Task: estimate the PBEsol ΔSCF on r2SCAN+rVV10 geometries result for a Cl atom (bonded to 2 Hf of the surface) of the adsorbed product of the step ZrCl4 → ZrCl3* + Cl* on bare, unpassivated (-111) surface of the monoclinic polymorph of HfO₂ (coverage 0.76 × 10¹⁴ cm⁻²) (remark: not checked against measurements; the product may have lower forms).
Answer: core-level Cl 2p3/2 binding-energy shift (relative to Cl bonded to Zr in gaseous ZrCl4) -2.54 eV